At the r2SCAN ΔSCF on r2SCAN+rVV10 geometries level, a Cl atom (bonded to Si) of intact adsorbed SiCl4 on clean W(110) surface (θ = 0.88 nm⁻²) (remark: not checked against measurements; at best metastable, as a reacted form is lower) shows an initial-state part of the Cl 2p3/2 shift (relative to Cl bonded to Si in gaseous SiCl4, after adding the adsorbate-free surface's work function) of 1.28 eV.

At the LAK on r2SCAN geometries level, an O atom (bonded to 3 In; 2.98 Å from the defect) at an O vacancy holding one H (charge -1; as H on metal; the missing O was bonded to 2 In and 2 Zn; nearest metals Zn at 2.0 Å, In at 2.0 Å, Zn at 2.2 Å, In at 2.4 Å and Zn at 3.1 Å) in amorphous In-Ga-Zn-O (In:Ga:Zn = 5:1:6) (remark: such values missed their lab check; a learned potential made the glass; it may ionize in a larger cell; metals trap two of the electrons, and in HSE06 such forms are almost never as stable as charge +1) shows a quadrupole coupling C_Q of ¹⁷O of 4.39 MHz.

According to transition-state theory on RPBE with r2SCAN+rVV10's prefactor, a single Co adatom on Cu(111) under 3% of biaxial compression (remark: not checked against measurements; only a scale, as the barrier is under 3 kT) has a rate per path of hopping in the easiest direction (25 °C) of 8.8e+11 s⁻¹, a rate per path of hopping in the easiest direction (100 °C) of 1e+12 s⁻¹, a rate per path of hopping in the easiest direction (250 °C) of 1.3e+12 s⁻¹ and a rate per path of hopping in the easiest direction (400 °C) of 1.4e+12 s⁻¹.

At the binary-encounter-Bethe (BEB) theory on G0W0 levels//ωB97X-D3(BJ) level, gaseous BF2Cl (name: chlorodifluoroborane) (remark: not checked against measurements) shows a total electron-impact ionization cross section at 15 eV of 0.274 Å², a total electron-impact ionization cross section at 20 eV of 1.35 Å², a total electron-impact ionization cross section at 30 eV of 3.52 Å², a total electron-impact ionization cross section at 50 eV of 5.70 Å², a total electron-impact ionization cross section at 70 eV of 6.46 Å² and a total electron-impact ionization cross section at 100 eV of 6.64 Å².